Calculated properties

Crystal	Space group	System	Functional	Theoretical smallest direct gap [eV]	Energy relative to the unstrained cell [meV/atom]	Mean in-plane stress, positive in tension [GPa]
Ga₂Se₂Te	I4₁md	-1.5% equibiaxial strain in (110)	DFT-HSE06	2.602	1.795	-0.662